iron vanadium oxide (Fe2VO5) [P4122, tetragonal] was studied in r²SCAN+U, where its maximal altermagnetic spin-splitting energy equals 0.46 eV, its avg. altermagnetic splitting ΔE_avg equals 0.171 eV and its energy of the lowest non-altermagnetic order relative to the lowest altermagnetic order equals 17.3 meV per magnetic atom.
barium manganese oxide (BaMnO3) [P-6m2, hexagonal] was studied in r2SCAN, where its maximal altermagnetic spin-splitting energy equals 0.05 eV and its energy of the lowest non-altermagnetic order relative to the lowest altermagnetic order equals 5.1 meV per magnetic atom.
Within r²SCAN+U, YMoO3 [R3c] is found to have a maximal altermagnetic spin-splitting energy of 0.13 eV, an avg. altermagnetic splitting ΔE_avg of 0.027 eV and an energy of the lowest non-altermagnetic order relative to the lowest altermagnetic order of 14.7 meV per magnetic atom.